DFT results

1. Ni4Cu4GaAl7 (P4mm): r²SCAN crystallographic density D_x 6.31 g/cc, energy relative to competing phases 34 meV atom⁻¹, atomisation energy per atom 4.32 eV per atom, density of states at the Fermi level 0.22 per eV per atom
2. tetragonal strontium ruthenium oxide (Sr3Ru4O16) (P-4): r²SCAN+U crystallographic density D_x 4.34 g/cc, energy relative to competing phases 111 meV atom⁻¹, density of states at the Fermi level 0.31 per eV per atom
3. tetragonal Ti2Co2GeTe (P-4m2): r²SCAN crystallographic density D_x 7.32 g/cc, energy relative to competing phases 21 meV atom⁻¹, atomisation energy per atom 4.77 eV per atom
4. tetragonal vanadium diantimonide (I4/mcm): r²SCAN crystallographic density D_x 7.93 g/cc, energy relative to competing phases 119 meV atom⁻¹, atomisation energy per atom 3.30 eV per atom, density of states at the Fermi level 0.72 per eV per atom
5. hexagonal hafnium tantalum aluminum boride (HfTa2AlB4) (P6_3/mmc): r²SCAN crystallographic density D_x 11.05 g/cc, energy relative to competing phases 62 meV atom⁻¹, atomisation energy per atom 7.12 eV per atom, density of states at the Fermi level 0.26 per eV per atom
6. orthorhombic RuSbTe (Pnma): r²SCAN crystallographic density D_x 8.18 g/cc, energy relative to competing phases 212 meV atom⁻¹, atomisation energy per atom 3.87 eV per atom, density of states at the Fermi level 0.63 per eV per atom [experimental value: RuSbTe (arsenopyrite type, P21/c): density 8.87 g/cm³ (298 K, X-ray density)]
7. tetragonal aluminum arsenate (I4_1md): r²SCAN crystallographic density D_x 5.12 g/cc, atomisation energy per atom 5.12 eV per atom [experimental value: AlAsO4 (trigonal, P3121): density 3.359 g/cm³]
8. trigonal NaTi17Ta3C14O10 (P-3m1): r²SCAN crystallographic density D_x 5.62 g/cc, energy relative to competing phases 59 meV atom⁻¹, atomisation energy per atom 7.06 eV per atom, density of states at the Fermi level 0.26 per eV per atom